Calculated properties

compound, space group, case, theory, lattice constant a [Å], lattice constant c [Å], density [g/cm³], mean distance to the nearest neighbour [Å], shortest distance from Si to its first shell of neighbours [Å], longest distance from Si to its first shell of neighbours [Å], experiment
bct Si, "I4/mmm, No. 139", at 6 gigapascals, HSE06 hybrid DFT, 6.503, 3.776, 2.337, 2.293, 2.293, 2.331, Si (amorphous) at ambient pressure: density 2.3 g/cm³ (298 K)